DFT results

Compound	Space group	System	Functional	Result
thortveitite-type scandium disilicate	-	niobium at the scandium position (NbSc), substitution level 1/6	r²SCAN	cell spin magnetic moment 2 μ_B
sodium hexafluorozirconate	P-31m	neutral antisite zirconium on the sodium sublattice (ZrNa), 27 atoms per supercell	r²SCAN+D3(BJ)-ATM	cell spin magnetic moment 3 μ_B; largest atomic spin magnetic moment 0.799 μ_B